BaAg2Sn2 (P4/nmm) by r2SCAN => mean Bader charge (Ba) 1.29 e, mean Bader charge (Ag) -0.50 e, mean Bader charge (Sn) -0.15 e